Calculations on the Vac_Si-Hᵢ complex in zinc-blende silicon carbide (3C polytype, charge 0, spin 3/2, about C3v symmetry) with HSE06 (remark: a state with opposed spins is lower; not HSE06's ground state) yield a net spin on all the C atoms of 2.76 electrons, a net spin on all the H atoms of 0.10 electrons and a net spin on all the Si atoms of 0.15 electrons.